Simulation summary

Q: What does r2SCAN+rVV10 give for Cs4AgAuI2 (space group P2/m)?
A: The Bader partial charge averaged over Cs sites is 0.78 e, the Bader partial charge averaged over Ag sites is -0.71 e, the Bader partial charge averaged over Au sites is -0.80 e and the Bader partial charge averaged over I sites is -0.81 e.

Q: What does r²SCAN give for MgN₆Sc₃Zr₂ (space group C2/m)?
A: The Bader partial charge averaged over Mg sites is 1.72 e, the Bader partial charge averaged over Sc sites is 1.85 e, the Bader partial charge averaged over Zr sites is 2.21 e and the Bader partial charge averaged over N sites is -1.95 e.